Computed values

DFT-r2SCAN predicts that Fe2Co7Mn (P3m1) has a DOS within ~0.2 eV of E_F of 0.772 states/eV per atom, a DOS spin polarization near E_F of -61.65 % and a highest spin moment of any atom of 3.147 Bohr magnetons.
DFT-PBE predicts that Ba2SrZr3O9 (P-3m1) has a cell volume per atom of 15.0 Å³ per atom.
DFT-r2SCAN predicts that Ge2CO6 (C2) ([010], [100] shear strain component = +3%) has an electron band mass of 0.52 m_e.
DFT-PBEsol gives InGaAl2S5O (P1) (ε_biax = -3% in the (001) plane) a cell volume per atom of 18.0 Å³ per atom.
PBE+D3 predicts that SnGe2 (C2/m) (ε_biax = +2% in the (001) plane) has a DOS within ~0.2 eV of E_F of 0.073 states/eV per atom, a strain energy of 6.454 meV/atom and a ⟨σ_∥⟩ (tension positive) of 1.769 GPa.
MACE-MPA-0 (machine-learned potential) gives Li4MgCdO4 (C2/m) a compression modulus of 76 GPa.
DFT-r2SCAN gives HfW2N3 (P-3m1) (remark: doubtful) a formation energy of -0.52 eV per atom.
SCAN predicts that ordered Mo0.75W0.25Se2 (Pmm2) has a calculated bandgap of 0.89 eV.
DFT-PBEsol predicts that CrFeAl2Ge2 (P-4m2) (+3% biaxial strain in the (100) plane) has a DOS within ~0.2 eV of E_F of 0.489 states/eV per atom, a DOS spin polarization near E_F of -37.34 %, a highest spin moment of any atom of 1.858 Bohr magnetons, a strain energy of 19.19 meV/atom and a ⟨σ_∥⟩ (tension positive) of 6.790 GPa.
DFT-r2SCAN predicts that Ca2LaRuO6 (R-3) (remark: doubtful) has a reciprocal of the direction-averaged inverse hole effective mass of 2.649 m_e.
DFT-PBEsol predicts that marcasite-type OsAs2 has a G_H of 127.7 GPa and a VRH Young's modulus of 311.9 GPa.
DFT-r2SCAN gives Lu3ZrP4 (Pm-3m) a crystallographic density D_x of 7.615 g/cm^3, a ⟨d_NN⟩ of 2.722 angstrom, a lattice parameter a of 5.444 angstrom and an average distance from the P site to its 6 nearest neighbors of 2.722 angstrom.
PET-OMat-S (machine-learned potential) gives In7GaPSb7 (Cm) (remark: without LO-TO splitting) a highest optical phonon frequency at Γ of 295 cm-1.
DFT-PBE gives HfVSe4 (R-3m) (remark: doubtful) a DOS within ~0.2 eV of E_F of 0.340 states/eV per atom and a DOS spin polarization near E_F of 53.76 %.
AM05 gives HfZr4C2N3 (Cm) a DOS within ~0.2 eV of E_F of 0.251 states/eV per atom.
optB88-vdW predicts that TaMnPb2Si2 (C2/m) has a total magnetic moment per atom of 0.54 μB per atom.